Calculated properties

Na3Ni7Al6O24 (100) surface (Amm2, #38) by DFT-r2SCAN → valence band maximum below the vacuum level 4.80 eV
Cu2O(O2) (P2/c, #13) by r²SCAN+U → calculated energy gap 1.41 eV
TaNb4Fe4Si4 (I4/m, #87) by DFT-r2SCAN → total magnetic moment per atom 0.00 μ_B/atom
FeCo2Ni (Fm-3m, #225) by DFT-r2SCAN → ΔHf -0.02 eV/atom
W4Mo (I4/m) by DFT-r2SCAN → G-modulus 153 GPa, Young's modulus (Y) 395 GPa
Ga2O2(SeO3) (P-1, #2) by r²SCAN+rVV10 → crystal density 4.93 g/cm^3, decomposition energy (negative if stable) 37 meV per atom, cohesion energy 4.47 eV/atom
CaLaN (P4/nmm, #129) by r²SCAN+rVV10 → crystal density 4.31 g/cm^3, cohesion energy 4.75 eV/atom
Mn8CuAl3B8 (22-1) surface (P2/m, #10) by DFT-r2SCAN → E_vac − EF 4.76 eV